First-principles data

Formula & System & Method & Remark & Result \\
\hline
ZnO (space group P63mc) with 1.39% P occupancy of the Zn sites (5.9×10²⁰ P atoms per cm³) & ordered neutral dopants, r2SCAN lattice parameters of the pristine host, site symmetry 3m, spin-orbit coupling neglected & r²SCAN & not checked against measurements & calculated host bandgap before doping 1.232 eV \\
Te-site-doped CdTe (F-43m) with 2.3×10²⁰ Sb atoms per cm³ (1.56% of that sublattice) & non-SOC calculation, ordered array of charge-neutral dopants, undoped r2SCAN+rVV10 cell parameters & r²SCAN & not checked against measurements & calculated host bandgap before doping 1.208 eV \\
GaP (F-43m) with Si on 3.12% of the P sites (7.7×10²⁰ cm⁻³) & periodic array of neutral dopants, at the undoped r2SCAN lattice, no spin-orbit coupling & TASK on r2SCAN geometries & not checked against measurements & calculated host bandgap before doping 2.371 eV \\
cubic SrTiO3 (Pm-3m) with Ce on 6.25% of the Ti sites (1.0×10²¹ cm⁻³) & periodic array of neutral dopants, at the undoped r2SCAN lattice, no spin-orbit coupling & r²SCAN & not checked against measurements & calculated host bandgap before doping 2.279 eV \\
7.6×10²⁰ cm⁻³ Ti-doped SiC (polytype 3C, F-43m, Si-site dopant fraction 1.56%) & periodically doped with neutral impurities, r2SCAN cell parameters from before doping, excluding SOC & TASK on r2SCAN geometries & not checked against measurements & calculated host bandgap before doping 1.990 eV; calculated energy gap between the highest occupied and lowest unoccupied bands of the doped cell on the k-point mesh 2.040 eV \\
As-site-doped InAs (F-43m) with 5.6×10²⁰ Sb atoms per cm³ (3.12% of that sublattice) & non-SOC calculation, ordered array of charge-neutral dopants, undoped r2SCAN+rVV10 cell parameters & LAK on r2SCAN geometries & not checked against measurements & calculated host bandgap before doping 0.588 eV; calculated energy gap between the highest occupied and lowest unoccupied bands of the doped cell on the k-point mesh 0.591 eV \\
Br-doped γ-InSe (space group R3m), 6.25% Br on the Se sublattice, 1.1×10²¹ cm⁻³ & bulk layered crystal, ordered array of neutral dopants, site bonded to 3 In in the upper half of its layer (along z), undoped r2SCAN+rVV10 lattice, site symmetry 3m, no SOC & HSE06 on r2SCAN+rVV10 geometries & not checked against measurements & calculated host bandgap before doping 1.119 eV \\
GaSb (F-43m) with Ge on 3.12% of the Ga sites (5.5×10²⁰ cm⁻³) & periodic array of neutral dopants, at the undoped r2SCAN+rVV10 lattice, no spin-orbit coupling & r²SCAN & not checked against measurements & calculated host bandgap before doping 0.506 eV \\
Zn2SnO4 (P4122) with Mo on 6.25% of the Zn sites (1.5×10²¹ cm⁻³) & periodic array of neutral dopants, site beside 6 O, at the undoped r2SCAN lattice, no spin-orbit coupling & r²SCAN & not checked against measurements & calculated host bandgap before doping 2.006 eV \\
4H-SiC (P63mc) with Bi on 1.56% of the C sites (7.6×10²⁰ cm⁻³) & periodic array of neutral dopants, site beside 4 Si (hexagonal), at the undoped r2SCAN lattice, site symmetry 3m, no spin-orbit coupling & HSE06 on r2SCAN geometries & not checked against measurements & calculated host bandgap before doping 3.136 eV \\
Cl-doped γ-InSe (space group R3m), 6.25% Cl on the Se sublattice, 1.1×10²¹ cm⁻³ & bulk layered host, neutral dopant superlattice, site next to 3 In on the +z side of its layer, pristine r2SCAN+rVV10 lattice constants, without spin-orbit coupling & r2SCAN on r2SCAN+rVV10 geometries & not checked against measurements & calculated host bandgap before doping 0.810 eV \\
crystalline BAs (F-43m) containing 3.12 C_B impurities per hundred B sites (1.1×10²¹ cm⁻³) & periodically doped with neutral impurities, r2SCAN cell parameters from before doping, excluding SOC & TASK on r2SCAN geometries & not checked against measurements & calculated host bandgap before doping 1.579 eV \\
MgZnO$_{2}$ (Pmc2₁) with 3.12% Mo on the Zn site, 6.6×10²⁰ Mo atoms/cm³ & ordered alloy, periodic array of neutral dopants, at the undoped r2SCAN lattice, site symmetry 1, no spin-orbit coupling & TASK on r2SCAN geometries & not checked against measurements & calculated host bandgap before doping 3.782 eV \\
Ga-site-doped GaSb (F-43m) with 5.5×10²⁰ Al atoms per cm³ (3.12% of that sublattice) & non-SOC calculation, ordered array of charge-neutral dopants, undoped r2SCAN+rVV10 cell parameters & LAK on r2SCAN geometries & not checked against measurements & calculated host bandgap before doping 0.762 eV; calculated energy gap between the highest occupied and lowest unoccupied bands of the doped cell on the k-point mesh 0.794 eV \\
rutile GeO$_{2}$ (P42/mnm) doped with Nb on 4.17% of the Ge sites (1.5×10²¹ cm⁻³) & periodically doped with neutral impurities, r2SCAN cell parameters from before doping, excluding SOC & TASK on r2SCAN geometries & not checked against measurements & calculated host bandgap before doping 3.386 eV \\
γ-polytype InSe (R3m) where Sn occupies 2% of the In sites, dopant density 3.4 × 10²⁰ cm⁻³ & bulk layered crystal, periodic array of neutral dopants, site beside 3 Se and 1 In (in its layer's upper half, along z), at the undoped r2SCAN+rVV10 lattice, site symmetry m, no spin-orbit coupling & TASK on r2SCAN+rVV10 geometries & not checked against measurements & calculated host bandgap before doping 1.487 eV \\
InGaZnO$_{4}$:Sb (R3m) at a doping concentration of 4.9×10²⁰ cm⁻³ (4% of Zn replaced) & crystal with separate Ga and Zn layers, neutral dopants in a periodic supercell, undoped r2SCAN lattice parameters, C$_{s}$ site symmetry, without SOC & r²SCAN & not checked against measurements & calculated host bandgap before doping 1.749 eV \\
GaAlAs2 (P-4m2) with C on 3.12% of the Al sites (3.4×10²⁰ cm⁻³) & ordered alloy, periodic array of neutral dopants, at the undoped r2SCAN lattice, no spin-orbit coupling & TASK on r2SCAN geometries & not checked against measurements & calculated host bandgap before doping 1.992 eV \\
Zn$_{2}$SnO$_{4}$ (P$_{4122}$) with Ge replacing 12.5% of the Zn atoms, i.e. 3.1×10²¹ Ge atoms per cm³ & neutral dopant in a periodic supercell, site coordinated by 4 O, undoped r2SCAN lattice parameters, site symmetry 2, without SOC & TASK on r2SCAN geometries & not checked against measurements & calculated host bandgap before doping 2.893 eV \\
rutile GeO$_{2}$ (P42/mnm) doped with Ta on 4.17% of the Ge sites (1.5×10²¹ cm⁻³) & periodically doped with neutral impurities, r2SCAN cell parameters from before doping, excluding SOC & LAK on r2SCAN geometries & not checked against measurements & calculated host bandgap before doping 2.870 eV \\
Zn$_{2}$SnO$_{4}$ (P$_{4122}$) with Ga replacing 6.25% of the Zn atoms, i.e. 1.5×10²¹ Ga atoms per cm³ & neutral dopant in a periodic supercell, site coordinated by 6 O, undoped r2SCAN lattice parameters, site symmetry 2, without SOC & HSE06 on r2SCAN geometries & not checked against measurements & calculated host bandgap before doping 3.226 eV \\
zinc-blende SiC (3C, F-43m) with 3.12% Cd substitution on the Si sublattice (1.5×10²¹ dopants/cm³) & periodically doped with neutral impurities, r2SCAN cell parameters from before doping, excluding SOC & HSE06 on r2SCAN geometries & not checked against measurements & calculated host bandgap before doping 2.223 eV \\
P-4m2 GaAlAs$_{2}$ doped with 1.4×10²¹ cm⁻³ Se (6.25% of the As sites) & long-range-ordered alloy, regularly spaced neutral dopants, constrained to the pristine r2SCAN cell, no SO coupling & LAK on r2SCAN geometries & not checked against measurements & calculated host bandgap before doping 1.808 eV \\
AlP (F-43m) with Ge on 3.12% of the P sites (7.6×10²⁰ cm⁻³) & periodic array of neutral dopants, at the undoped r2SCAN lattice, site symmetry -43m, no spin-orbit coupling & TASK on r2SCAN geometries & not checked against measurements & calculated host bandgap before doping 2.492 eV \\